Calculated properties

With r2SCAN meta-GGA, we obtain for hydrogen impurity at the CSL Σ5 (310)[001] symmetric tilt boundary in fcc gold (interstitial site of lowest energy, 1 impurity atom per 0.54 nm²) (remark: this method missed its lab check) an energy of the segregated solute minus that of the solute on an interstitial site in bulk Au of -0.38 eV.

Calculations on Mn migration by the vacancy mechanism in Ru2Al3 (space group I4/mmm) (on Al's site, paired with a vacancy of Al) with PBEsol on r2SCAN geometries (remark: not checked against measurements) yield an Eb(solute–vacancy), with Eb > 0 for attraction of -0.04 eV.

Calculations on Al on Ge's site next to Al on Ge's site in rutile GeO2 (space group P42/mnm) (charge 0, spin 1, about Cs symmetry, nucleus: Al with 6 O at 1.85 to 2.02 Å, part of the defect, 2.02 Å from the atom with the most spin) with PBEsol on HSE06 geometries (remark: not a gapped ground state in this method; the isotropic part lacks core polarization) yield a ²⁷Al isotropic hyperfine coupling constant of -6.31 MHz and an axial part b of the aluminum-27 hyperfine interaction (A∥ = A_iso + 2b) of 0.24 MHz.

With rev-vdW-DF2//r2SCAN+rVV10, we obtain for pyridine adsorbed on bare amorphous HfO2 (coverage 0.84 per nm², intact) (remark: not checked against measurements; one small patch, and a learned potential made the glass) an adsorption energy E_ads (negative = exothermic) of -1.71 eV.

Calculations on the gas-phase ligand exchange Ru(Me-amd)2(CO)2 + BCl3 → Ru(Me-amd)Cl(CO)2 + BCl2N(C(CH3)(NCH3))(CH3) (Me-amd: N,N'-dimethylacetamidinate) with r2SCAN-D4//ωB97X-D3(BJ) (remark: not checked against measurements) yield an enthalpy of the singlet transition state for step 2 of 2 relative to the separated reactants at 298 K of -25.2 kJ mol⁻¹.

With r2SCAN+rVV10, we obtain for one H2O molecule in amorphous Na2Si2O5 network (most favorable site in one cell, center to nearest glass atom 1.88 Å before insertion, shortest contact after insertion 1.55 Å for H–O, no thermal motion) (remark: a learned potential made the glass; bonds of the glass change; for the intact gas, which may also react with the glass) a 7th highest guest harmonic frequency in the frozen-host approximation of 370 cm⁻¹, a 8th highest guest harmonic frequency in the frozen-host approximation of 250 cm⁻¹ and a 9th highest guest harmonic frequency in the frozen-host approximation of 170 cm⁻¹.

Calculations on rutile TiO2 with 1 Nd for Ti and 1 Ta for Ti in 16 formula units (lowest arrangement found, stress-free, space group Cm, the ideal rutile cell's axes a ≤ b, single domain at 0 K and fixed strain) with r2SCAN+rVV10 with PBEsol's Born charges and ε∞ (remark: this method missed its lab check; the rutile cell is partly reconstructed; the rutile cell can't hold a distortion that may lower it; the cell is polar, so this may be a frozen ferroelectric's response; undoped rutile TiO2 comes out much too soft) yield a lowest principal static k-value of 139, a median eigenvalue of the static permittivity tensor εs of 212 and a highest principal value of the static permittivity tensor of 277.

With HSE06 hybrid DFT, we obtain for Hf on Al's site next to interstitial H in theta-Al2O3 (space group C2/m) (charge -1, spin 1/2, on the Al site with 6 O at a mean 1.93 Å, about Cs symmetry, nucleus: O with 3 Al at 1.77 to 1.82 Å, 3.48 Å from the atom with the most spin) a ¹⁷O HFC principal value Aii (lowest in magnitude) of -60.3 MHz, a ¹⁷O principal hyperfine coupling constant (middle by magnitude) of -60.9 MHz, a principal component of A(¹⁷O) with the largest absolute value of -84.5 MHz and a core-polarization contribution to the ¹⁷O isotropic hyperfine coupling constant of 5.19 MHz.